First-principles data

rVV10 gives F2INbO4 [P1] a computed bandgap energy of 3.04 eV.